Q: What does rev-vdW-DF2 on r²SCAN+rVV10 geometries give for the reaction Si-N + H2O → Si-OH + H-N of one molecule with one Si-N bond in amorphous Si2N2O (at one 1.75 Å bond picked as typical, with the attacked Si bonded to 4 N, and the leaving N to 3 Si at angles of 109° and 121° to the bond) (remark: the same calculation in r2SCAN+rVV10 missed its lab check on reaction energies; a learned potential made the glass; the attacked bond doesn't fully break)?
A: The Δ_rE relative to the infinitely separated molecule and glass, negative if exoergic is 1.27 eV.

Task: estimate the r²SCAN result for calcium and tantalum co-doped AlN, hexagonal BN-like polymorph with planarity enforced, 4.17% and 2.08% of cation sites respectively (relaxed lattice parameters and positions (zero stress), one Al₄₅Ca₂TaN₄₈ SQS, no configurational averaging) (remark: not checked against measurements).
Answer: unit-cell parameter a 3.329 Å and c lattice parameter 4.190 Å

Q: What does optB88-vdW//rev-vdW-DF2 give for Ir(MeCp)(chd) adsorbed on Ir(211) (chd: 1,3-cyclohexadiene) (remark: the same calculation in rev-vdW-DF2 missed its lab check; some starts fell apart, so it may be short-lived)?
A: The energy of adsorption (negative = exothermic) is -4.77 eV and the formation energy referenced to solid Ir and gas-phase CH₄ and H₂ is 8.81 eV.

Task: estimate the LDA result for vacancy-compensated Sc-doped Pca2₁ HfO₂, Sc on 18.8% of cation sites and vacancies on 4.69% of O sites (stress-free, one Hf₂₆Sc₆O₆₁ SQS, monodomain, 1 = long axis, 3 = polarization direction with fluorite as the nonpolar reference) (remark: not checked against measurements; the polar phase is strongly distorted; a more distorted form of the stress-free polar phase is lower).
Answer: second-order elastic constant C44 65 GPa, second-order elastic constant C55 56 GPa and second-order elastic constant C66 79 GPa